DFT results

According to HISS, substitutional scandium (Sc_Hf) near the interface in an amorphous HfO₂-on-InGaZn₄O₇ stack, both layers amorphous (distance to interface 1 = 0.7 Å, in a-HfO₂, O coordination number 5) (remark: one site in one model; a metastable level in HSE06; involves a charge at which the stack's own anions bond to each other; the same calculation in HSE06 missed its lab check) has a transition level above valence band of amorphous InGaZn4O7 (+1/0) of 2.15 eV.

At the hybrid DFT (HSE06) level, a pair made of Nb substituting for Zr and the F interstitial in monoclinic ZrO₂ (charge -2, spin 1, about C1 symmetry, nucleus: Nb with 7 O at 2.07 to 2.35 Å, part of the defect and with the most spin) shows a net spin on the atom (in its Voronoi cell) of 1.462 electrons, a net s spin on the atom (in its PAW sphere) of 0.010 electrons, a net p spin on the atom (in its PAW sphere) of 0.013 electrons and a net d spin on the atom (in its PAW sphere) of 1.396 electrons.

According to DFT (r2SCAN), a pair made of S substituting for C and a vacancy on the C sublattice in 4H-SiC (C(h) and C(k) sites, total magnetization 0 μ_B (q = +2) and 1 μ_B (q = +1)) (remark: from an extrapolated curve; such barriers missed their lab check, and real ones can be far lower) has a classical capture barrier from the configuration-coordinate curves (electron capture at charge +2) of 0.32 eV.

According to RPBE on r2SCAN geometries, vacancy-mediated Fe diffusion in MoN (Pnma) (replacing molybdenum, paired with a molybdenum vacancy, with b < c < a) (remark: the same calculation in r2SCAN missed its lab check; the perfect host can distort, which makes this less sure) has an activation energy of diffusion at a fixed vacancy concentration of 2.14 eV.

According to HSE06-D3(BJ)//r2SCAN+rVV10, the ligand transfer F* + CH3COCl → Cl* + CH3COF, which hands Cl to a top Al atom (originally bonded to 3 O and 3 F) on fluorinated α-phase Al₂O₃(0001) with 15.3 F per square nanometre (simulation cell with a 1.37 nm² cross-section parallel to the surface) (remark: not checked against measurements; a surface atom is also pulled from its site) has a reaction energy (from the separated reactants to the adsorbed products, before desorption) of 2.11 eV.

At the DFT (r2SCAN) level, an O atom (bonded to 2 In, 1 Ga and 1 Zn; 2.52 Å from the defect) at an O vacancy holding one H (charge -1; as H on metal; the missing O was bonded to 1 In, 2 Ga and 1 Zn; nearest metals Ga at 1.8 Å, In at 1.9 Å, Ga at 2.3 Å, Zn at 2.3 Å and Ga at 3.5 Å) in amorphous 3:2:1 indium-gallium-zinc oxide (remark: such values missed their lab check; a learned potential made the glass; metals trap two of the electrons, and in HSE06 such forms are almost never as stable as charge +1) shows a quadrupole coupling C_Q of ¹⁷O of 2.36 MHz and a field-gradient asymmetry η of 0.14.

At the HSE06 band edges on the r2SCAN+rVV10 line-up level, a capacitor at V = 0 (film: wurtzite Zn₀.₆₇Mg₀.₃₃O (0001), both electrodes: VN (111) with N termination) (ferroelectric: 8 cation layers, single domain, ordering: zigzag minority-cation chains, electrodes: rock-salt VN strained to the ferroelectric, interfaces: abrupt) (remark: this method missed its lab check; an electrode reconstructed) shows an electron barrier (interface that the polarization points away from) of 0.74 eV, an electron barrier (interface that the polarization points toward) of 1.23 eV, a hole barrier (interface that the polarization points away from) of 2.71 eV and a hole barrier (interface that the polarization points toward) of 2.22 eV.

At the rev-vdW-DF2 level, an ordered monolayer of the alcohol C4H10O (R-OH → RO* + ½ H2, R = butyl) on bare Ni(111) (4.81 molecules per nm², 1 per cell) (remark: not checked against measurements) shows a reaction energy per molecule (from the uncoated surface and the gas, negative if favourable) of -0.83 eV, a reaction energy per area (from the uncoated surface and the gas, negative if favourable) of -4.0 eV/nm² and a work function of the uncoated surface of 5.37 eV.